DFT results

Within rev-vdW-DF2, the reaction COH* → OH* + C* on Si-terminated Mo5Si3(110) (remark: this method missed its lab check) is found to have an activation energy from the adsorbed reactant of 1.20 eV.

Within r2SCAN+rVV10//rev-vdW-DF2, SiH<sub>2</sub>F(ads) → SiH<sub>2</sub>(ads) + F(ads) on the Ru(0001) surface (remark: the same calculation in rev-vdW-DF2 missed its lab check) is found to have an activation energy from the adsorbed reactant of 1.59 eV.